Simulation summary

Compound  Case  Method  Remark  Transition level above valence band of 4H-SiC (+1/0) [eV]
C dangling bond back-bonded to three Si atoms near the SiO2/4H-SiC(11-20) interface  d = 0.9 Å into 4H-SiC from interface 1  HSE06 hybrid DFT  one site in one model; one charge is only metastable; this method failed its lab check  -0.14